First-principles data

DFT (r2SCAN) predicts that Fe₄Ba₄O₁₁ in No. 38 has a largest altermagnetic band splitting of 0.25 eV, an avg. altermagnetic splitting ΔE_avg of 0.029 eV and an altermagnetic (AM) stabilisation energy ΔE = min(E_non-AM) − min(EAM) of 0.0 meV per magnetic atom. DFT (r2SCAN) predicts that perovskite FeYO₃ has a largest altermagnetic band splitting of 0.08 eV, an avg. altermagnetic splitting ΔE_avg of 0.017 eV and an altermagnetic (AM) stabilisation energy ΔE = min(E_non-AM) − min(EAM) of 35.8 meV per magnetic atom.